Computed values

| Compound | System | Functional | Remark | Electronic energy change from the isolated reactants to transition state 2 (Ti-O bond dissociation) [kJ/mol] |
|---|---|---|---|---|
| reaction of HBr with Ti(OH)3–OTi(OH)3 (model compound for TiO2) that cleaves the Ti–O linkage in aqueous solution | via initial addition of the incoming ligand to the metal, 1 M etchant as a preformed complex, 3 added explicit waters | ωB97M-V/SMD//B3LYP-D4 | this method missed its lab check; no saddle was found, so a constrained structure stands in for it; includes the metal's uptake of water; the metal may hold too few waters; forms with a further bridge, which can be much lower, were left out | -62.9 |